Computed values

In$_{3}$BP$_{4}$ (Amm2, #38) | DFT-HSE06 | calculated bandgap 0.71 eV
Hf$_{3}$TiTa$_{4}$Si$_{4}$ (Amm2, #38) | TPSS | calculated bandgap 0.00 eV
Au$_{5}$NiSb (P4/mmm, #123) | DFT (LDA) | calculated bandgap 0.00 eV
TiV2CN2 (I4/mmm) | DFT-HSE06 | calculated bandgap 0.00 eV
Ca$_{2}$SnO$_{4}$ (I4/mmm, #139) | DFT-HSE06 | calculated bandgap 4.55 eV; vs experiment: Ca2SnO4 (Pbam): band gap = 5.05 eV
zinc-blende BeS (F-43m), -0.75% biaxial strain in the (111) plane | DFT-PBEsol | calculated bandgap 2.86 eV; vs experiment: unstrained BeS (F-43m): band gap = 5.5 eV
Ba2Nb5O9 (P4/mmm), +3% biaxial strain in the (001) plane | DFT-r2SCAN | calculated bandgap 0.00 eV
CaMg$_{3}$La$_{2}$Ir$_{4}$ (C222, #21) | DFT-HSE06 | calculated bandgap 0.00 eV
CuS$_{2}$C$_{2}$O$_{6}$F$_{6}$ (P$\bar{1}$, #2) | PBEsol+DMFT | calculated bandgap 5.00 eV
SrPbPI (Pmm2) | rVV10 (remark: doubtful: the gap is so narrow that the bands may be crossed or inverted) | calculated bandgap 0.05 eV
NaBaCdSb (P4/nmm, #129) | DFT-HSE06 | calculated bandgap 0.00 eV
Hf$_{6}$VSb$_{2}$ (P$\bar{6}$2m, #189), +3.6% shear strain between [1-100] and [0001] | SCAN+rVV10 | calculated bandgap 0.00 eV
Y3Ga2Al2N7 (R3m), on the lattice of Sc3Ga2Al2N7 | DFT-HSE06 | calculated bandgap 1.09 eV
Ga$_{3}$PBi$_{2}$ (P4/mmm, #123) | DFT (LDA) | calculated bandgap 0.00 eV
PdNiIn$_{2}$Bi (P3m1, #156) | rSCAN | calculated bandgap 0.00 eV
GeO$_{2}$ (C2/m, #12), +1% uniaxial strain along [001] | DFT-HSE06 | calculated bandgap 5.57 eV; vs experiment: unstrained GeO2 (rutile, P42/mnm): band gap = 4.68 eV
RbCeS$_{2}$ (R$\bar{3}$m, #166), +6.75% shear strain between [11-20] and [0001] | B3PW91 (remark: doubtful) | calculated bandgap 2.73 eV
MgVN$_{2}$ (P6$_{3}$/mmc, #194), on the lattice of MgMoN2 | PBEsol+DMFT | calculated bandgap 0.00 eV
Ag$_{2}$Cr$_{2}$TiSe$_{6}$ (P$\bar{3}$1m, #162) | PBEsol+DMFT | calculated bandgap 0.00 eV
Zn$_{5}$HgS$_{6}$ (P1, #1) | DFT (LDA) | calculated bandgap 0.86 eV
Pb$_{5}$Hf$_{3}$Ti$_{2}$O$_{15}$ (R3m, #160) | TASK | calculated bandgap 3.59 eV
Ta$_{2}$WMoSe$_{8}$ (P$\bar{6}$m2, #187), +1.6% uniaxial strain along [11-20] | SOGGA | calculated bandgap 0.00 eV
Sn$_{7}$SSe$_{5}$Te (R3m, #160), on the lattice of Pb7SSe5Te | vdW-DF2 | calculated bandgap 0.46 eV
NiPd$_{5}$In$_{4}$ (C2/m, #12) | optB88-vdW | calculated bandgap 0.00 eV
Cs$_{2}$NiTeO$_{6}$ (P$\bar{3}$m1, #164) | GW (G0W0@r2SCAN) | calculated bandgap 3.81 eV
cubic perovskite CsCdF3 (Pm-3m) | DFT-HSE06 | calculated bandgap 5.33 eV
Heusler TiRu2Al (Fm-3m) | GW (G0W0@PBEsol) | calculated bandgap 0.00 eV
Ca$_{6}$In$_{2}$O (Fm$\bar{3}$m, #225), +2% biaxial strain in the (110) plane, other dimensions held | DFT-HSE06 | calculated bandgap 0.00 eV
Fe$_{3}$Pt$_{2}$PdNi$_{6}$ (Pmm2, #25) | DFT-PBEsol | calculated bandgap 0.00 eV
rock-salt TaC (Fm$\bar{3}$m, #225) | DFT-HSE06 | calculated bandgap 0.00 eV
Ag$_{2}$HfSO$_{6}$ (Fm$\bar{3}$m, #225), at 5 GPa | r2SCANh | calculated bandgap 3.69 eV
Rb$_{2}$CuAuCl$_{2}$Br$_{4}$ (I4/mmm, #139) | WC | calculated bandgap 0.77 eV